Computed values

r2SCAN gives MnTiN2 in P2/c a magnetization M of 0.00 Bohr magnetons per atom.

r2SCAN+rVV10 predicts that GdSI in Pmmn has a volumetric mass density of 5.02 g/cm3, a formation energy with respect to competing phases of 14 meV per atom and a cohesion energy of 4.97 eV atom⁻¹. In the lab, GdSI (hexagonal, P-6) shows a density of 4.98 g/cm³ (X-ray density).

r2SCAN gives the VTiN₂ (101̄4) surface in R3̄m a vacuum work function of 2.95 eV.

r2SCAN+U+rVV10 gives VO₇N₂ in I4/mcm a computed direct band gap of 0.92 eV.